DFT results

[optB88-vdW//r2SCAN+rVV10] amorphous HfO2 with 6.7 OH/nm², tricarbonyl(trimethylenemethane)ruthenium adsorbed on a full inhibitor layer of trimethoxy(propyl)silane (bound by Si(nPr)(OMe)3 + H* → SiC5H13O2* + CH4O; 2.5 per nm²), 1.19 nm² surface unit cell (remark: not checked against measurements; one patch of a glass that a learned potential made): molecular adsorption energy, E(surface + molecule) − E(surface) − E(molecule) = -0.67 eV
[ωB97M-V//r2SCAN+rVV10] amorphous SiO2 with 4.1 OH/nm², PCl3 adsorbed, 1.45 nm² surface unit cell (remark: not checked against measurements; one patch of a glass that a learned potential made; the slab has a lower form): molecular adsorption energy, E(surface + molecule) − E(surface) − E(molecule) = -0.67 eV